Computed values

Fe3Rh3Si2Ge (space group P-6, hexagonal); SevenNet-l3i5 (machine-learned potential) (remark: doubtful: the cell and its end members may not have kept one structure); energy relative to the composition-weighted average of FeRhGe and FeRhSi in their P-62m forms: -12.42 meV atom⁻¹